| formula | symmetry | system | theory | electron-phonon coupling constant λ | electrons' mean free path at 300 K [nm] |
|---|---|---|---|---|---|
| VTiWSi6 | P2 | lattice parameters set to ZrTiWSi6 values | r2SCAN | 0.507 | 4.683 |